DFT results

HSE gives a W atom occupying a Ta lattice site (WTa) in LiNa2S4Ta (P-42m, No. 111) (on 1 of 4 sublattice sites) a substitution energy E_sub of 2.73 eV.

r²SCAN predicts that neutral antisite Al on the Ta sublattice (AlTa) in AlIrTa (P-62m, No. 189) (27 atoms per supercell) has a mean radial shift ⟨Δr⟩ of the defect's first neighbours (negative if inward) of -0.016 angstrom and a maximum displacement of a host atom from its unrelaxed position of 0.047 angstrom.

r²SCAN predicts that Ni3Pt3Al2 (Fmmm) has a formation energy per atom of -0.64 eV per atom.

GGA-PBEsol predicts that MoNiRu2 (Imm2, No. 44) has a bulk elastic modulus of 296 GPa.